DFT results

monoclinic CsKCd2P2 (space group C2/m, no. 12) was studied in N12-SX, where its calculated energy band gap equals 1.1 eV.

tetragonal Hf5Zn3(1 1 0) surface (space group P4/mmm, no. 123) (9.0 Å thick film) was studied in HSE06, where its calculated energy band gap equals 0.0 eV.

Within r2SCAN+SOC, rhombohedral MgSc2Hf(10-10) surface (space group R-3m, no. 166) (4.6 Å thick film) is found to have a calculated energy band gap of 0.0 eV.

tetragonal W6Mo (space group I4/mmm, no. 139) was studied in HSE06, where its calculated energy band gap equals 0.0 eV.

Within HSE06, cubic HfTiMoCo(1 1 0) surface (space group F-43m, no. 216) (8.8 Å thick film) is found to have a calculated energy band gap of 0.0 eV.

NbWO4 (space group I41md) was studied in HISS, where its calculated energy band gap equals 0.0 eV.

tetragonal BaFeRhP2(1 0 0) surface (space group I-4m2, no. 119) (3.8 Å thick film) was studied in HSE06, where its calculated energy band gap equals 0.0 eV.

Within optB88-vdW, tetragonal Zr2Pt2AlBi(1 1 0) surface (space group I-42d, no. 122) (4.5 Å thick film) is found to have a calculated energy band gap of 0.0 eV.

Within HSE06, rhombohedral Os7Ru2As6 (space group R3, no. 146) is found to have a calculated energy band gap of 0.0 eV.

Within HISS, an atomically thin sheet of orthorhombic CaO4Cl2 (space group Ccce, no. 68) (2-layer) is found to have a calculated energy band gap of 5.6 eV.

tetragonal CoPt5(1 0 1) surface (space group P4/mmm, no. 123) (10.6 Å thick film) was studied in HSE06, where its calculated energy band gap equals 0.0 eV.

monoclinic Sr2O5I(0 0 1) surface (space group C2, no. 5) (11.3 Å thick film) was studied in PBEsol, where its calculated energy band gap equals 0.0 eV.

Within HSE06, rhombohedral BaIrRh2In4(10-10) surface (space group R-3m, no. 166) (6.5 Å thick film) is found to have a calculated energy band gap of 0.0 eV.

Within LDA, monoclinic Sc6CN2 (space group C2/m, no. 12) is found to have a calculated energy band gap of 0.0 eV.

NaTeAsO5 (space group P-1) was studied in LC-ωPBE, where its calculated energy band gap equals 9.8 eV.

The (110) surface of Hf2Nb2Zn (space group I4/mmm) (4.7 Å film) was studied in HSE06, where its calculated energy band gap equals 0.0 eV.

Within HSE06, hexagonal Mg3Rh2NiIn3 (space group P-62m, no. 189) is found to have a calculated energy band gap of 0.0 eV.

Within HSE06, a (100)-oriented slab of Co3Si (ca. 8 Å thick) is found to have a calculated energy band gap of 0.0 eV.

Within r²SCAN, orthorhombic WTlO4 (space group Cmmm, no. 65) is found to have a calculated energy band gap of 0.0 eV.

Within r²SCAN, monoclinic ScBiS2(0 1 0) surface (space group C2/c, no. 15) (9.1 Å thick film) is found to have a calculated energy band gap of 0.0 eV.

Within optPBE-vdW, orthorhombic FrPbBi(0 1 0) surface (space group Imm2, no. 44) (7.2 Å thick film) is found to have a calculated energy band gap of 0.7 eV.

An atomically thin sheet of monoclinic ordered Sn0.5Ge0.5Se2 (space group C2/c, no. 15) (2-layer) was studied in r²SCAN, where its calculated energy band gap equals 0.6 eV.

trigonal SrCu2Se2(11-20) surface (space group P-3m1, no. 164) (8.2 Å thick film) was studied in HSE06, where its calculated energy band gap equals 1.9 eV.

Within HSE06, Fe5PtPd4 (space group P4/mmm) is found to have a calculated energy band gap of 0.0 eV.

Within HSE06, tetragonal Cs2VF4(1 0 0) surface (space group I4/mmm, no. 139) (10.6 Å thick film) (remark: not the ground state) is found to have a calculated energy band gap of 1.8 eV.

HfZrW2C4 (space group C2/m) was studied in PBEsol, where its calculated energy band gap equals 0.0 eV.

Within r2SCAN+D3(BJ)-ATM, rhombohedral BiGaO3 (space group R-3, no. 148) is found to have a calculated energy band gap of 3.5 eV.

Measurements on LaAlO3 (perovskite) find a band gap of 5.6 eV (d-state bandgap). LaAlO3 (space group Imma) was studied in HSE06, where its calculated energy band gap equals 5.2 eV.

As measured, AlP (phase not stated) has a band gap of 2.45 eV (approximate). Within HSEsol, rock-salt aluminum monophosphide is found to have a calculated energy band gap of 0.0 eV.

Within HSE06, rhombohedral Cs2K2ZnBiSb (space group R3m, no. 160) is found to have a calculated energy band gap of 1.2 eV.

Within LDA, the (001) surface of KCl3 (space group P-1) (7.6 Å film) is found to have a calculated energy band gap of 2.6 eV.

orthorhombic TaNi5(1 0 0) surface (space group Cmmm, no. 65) (9.0 Å thick film) was studied in HSE06, where its calculated energy band gap equals 0.0 eV.